Simulation summary

[HSE06] SrMg2Sb1.476As0.524 (#164), chemically disordered alloy: calculated bandgap = 1.6 eV
[HSE06] CaV0.25Sn0.75O3 (Pnma), random alloy: calculated bandgap = 2.9 eV
[HSE06] Hf0.625Sn0.375O2 (Pbcn), random alloy: calculated bandgap = 5.0 eV
[HSE06] Ba5Nb1.5Ta2.5O15 (#164), chemically disordered alloy: calculated bandgap = 4.3 eV
[r2SCAN] tetragonal Nb4O5 (#137): calculated bandgap = 0.3 eV
[r2SCAN+U] Mn3O5 (P-1): calculated bandgap = 0.0 eV
[r2SCAN] cubic Cu9Ga4 (#215): calculated bandgap = 0.0 eV
[HSE06] ZrSe1.848O0.152 (P-3m1), random alloy: calculated bandgap = 1.2 eV
[HSE06] HgCdTe (25.7% Hg) (#216), chemically disordered alloy: calculated bandgap = 1.1 eV
[HSE06] PdSeS (25% S) (#84), chemically disordered alloy: calculated bandgap = 0.4 eV
[r2SCAN+rVV10] tetragonal La4GeSe3 (#139): calculated bandgap = 0.0 eV
[HSE06] (In0.125Gd0.875)2O3 (#206), chemically disordered alloy: calculated bandgap = 4.7 eV